When a NH adlayer on the Si-terminated IrSi(011) surface (axes b < a < c) (in-plane cell area 1.57 nm²) is calculated with rev-vdW-DF2 (remark: the surface itself rearranges; lies above a mixture of thinner and denser layers in rev-vdW-DF2), the work function of the adsorbate-covered surface at 12.7 per nm² is 4.17 eV, the adsorbate Bader charge, averaged over the adlayer, at 12.7 adsorbates/nm² is -1.15 e, the work function of the adsorbate-covered surface at 14.0 per nm² is 3.90 eV, the adsorbate Bader charge, averaged over the adlayer, at 14.0 adsorbates/nm² is -1.13 e, the work function of the adsorbate-covered surface at 14.6 per nm² is 4.38 eV and the adsorbate Bader charge, averaged over the adlayer, at 14.6 adsorbates/nm² is -1.11 e. We ran HSE06 on r2SCAN geometries on a Ga atom (bonded to 4 O; 3.89 Å from the defect) at interstitial H (charge +1; as a hydroxyl; nearest metals Ga at 2.4 Å, Ga at 2.5 Å, Ga at 2.6 Å, Ga at 2.6 Å and In at 2.7 Å) in a-In–Ga–Zn–O with cation ratio In:Ga:Zn = 1:4:1 (remark: such values missed their lab check; a learned potential made the glass) and found that its gallium-71 quadrupolar coupling C_Q is 25.3 MHz. We ran scalar-relativistic PBE0 on an isolated S⁰–La⁰ atom pair (ΔE = E_pair − ΣE_atom, lowest electronic state identified) (remark: not checked against measurements) and found that its E_int at R = 0.25 Å is 9314.4 eV, its E_int at R = 0.3 Å is 6143.0 eV, its E_int at R = 0.35 Å is 4128.8 eV, its E_int at R = 0.4 Å is 2887.7 eV, its E_int at R = 0.45 Å is 2095.0 eV and its E_int at R = 0.5 Å is 1565.4 eV. When an isolated Br⁰–Rh⁰ atom pair (lowest-lying state found, classical elastic scattering, repulsive part of the interaction, vs. relative kinetic energy) is calculated with scalar-relativistic r2SCAN (remark: not checked against measurements), the σMT(E = 100 eV) is 4.50 Å², the σMT(E = 300 eV) is 2.95 Å², the σMT(E = 1000 eV) is 1.63 Å² and the σMT(E = 3000 eV) is 0.852 Å².